First-principles data

| crystal | space group | theory | real part of the dielectric function at 633 nm | dielectric loss factor ε″ at 633 nm wavelength |
|---|---|---|---|---|
| cubic YNbRu2 | Fm-3m | r²SCAN | 0.99 | 23 |
| V2RuGe | P21/m | r²SCAN | 6.9 | 33 |
| tetragonal Rb2TlAg2Br7 | I4/mmm | r2SCAN+rVV10 | 0.12 | 1.1 |
| Sr2Ag7In | P-4m2 | r²SCAN | -14 | 8.1 |
| orthorhombic Y6Ru5Zn | Immm | r²SCAN | -4.5 | 13 |
| hexagonal LaPt2In | P63/mmc | r²SCAN | -4.1 | 11 |
| CaLa3Sn12 | P4/mmm | r²SCAN | -20 | 21 |
| rhombohedral Ba4Rh3NbO12 | R-3m | r²SCAN | 5.9 | 0.44 |